DFT results

compound  symmetry  case  theory  remark  optical absorption coefficient at 589 nm including spin-orbit coupling [per μm]
hexagonal Sr₂AgPI₂  No. 194  gap: HSE06, wavelength: 589, thickness: 500  r2SCAN with spin-orbit coupling, by independent particles and with the shift to HSE06's gap  rough  8.12